rhombohedral InNa in R-3m
functional: PBEsol
electronic DOS in a window of about ±0.2 eV centered on the Fermi energy: 0.462 states/eV per atom
average electron speed at the Fermi level: 8.906 10⁵ m/s

NiPd in R-3m, at 3 GPa
functional: LDA (VWN)
electronic DOS in a window of about ±0.2 eV centered on the Fermi energy: 1.637 states/eV per atom
average electron speed at the Fermi level: 2.891 10⁵ m/s
spin polarisation near the Fermi level: -73.08 %
max. atomic spin moment ms: 0.790 μB

rhombohedral antimony in R-3m, at 6 GPa
functional: PBE
remark: doubtful
electronic DOS in a window of about ±0.2 eV centered on the Fermi energy: 0.152 states/eV per atom

HfSe4Ta, sheet, -1% biaxial strain in its plane
functional: WC
electronic DOS in a window of about ±0.2 eV centered on the Fermi energy: 0.347 states/eV per atom

tetragonal FeMnNi3Pd3 in P-4m2, +1% uniaxial strain along [110], other dimensions held
functional: PBEsol
electronic DOS in a window of about ±0.2 eV centered on the Fermi energy: 0.694 states/eV per atom
spin polarisation near the Fermi level: -55.05 %
max. atomic spin moment ms: 3.692 μB

aluminum
functional: r2SCAN
electronic DOS in a window of about ±0.2 eV centered on the Fermi energy: 0.356 states/eV per atom
average electron speed at the Fermi level: 15.29 10⁵ m/s
G_VRH: 44.50 GPa
VRH Young's modulus: 115.2 GPa
elastic stiffness constant C11: 144.9 GPa
elastic stiffness constant C12: 67.06 GPa
experimental value: shear modulus = 26 GPa (fcc), Young's modulus = 69 GPa (bulk), C11 = 106.75 GPa (single crystal, 298 K), C12 = 61 GPa (single crystal, 300 K)

hexagonal C2Nb3 in P63/mmc
functional: r2SCAN
electronic DOS in a window of about ±0.2 eV centered on the Fermi energy: 0.609 states/eV per atom

hexagonal NbS2TaTe2 in P-6m2
functional: PBE+D3(BJ)
electronic DOS in a window of about ±0.2 eV centered on the Fermi energy: 1.091 states/eV per atom